Calculated properties

| formula | space group | functional | net magnetization [μ_B/atom] |
|---|---|---|---|
| Zr3W2N8 (zirconium tungsten nitride) | Cmce | r2SCAN | 0.00 |